{"compound": "BiTi2As", "space_group": "#166", "method": "PBEsol", "elastic constant C13 [GPa]": 79.11, "elastic constant C33 [GPa]": 151.3, "elastic constant C44 [GPa]": 74.35, "ν (Hill average)": 0.288, "v_L (polycrystal) [km s⁻¹]": 4.565, "shear sound speed (polycrystalline) [km s⁻¹]": 2.489}
{"compound": "C18H10S4", "space_group": "#2", "method": "evGW0@r²SCAN", "calculated minimum vertical band gap [eV]": 2.529}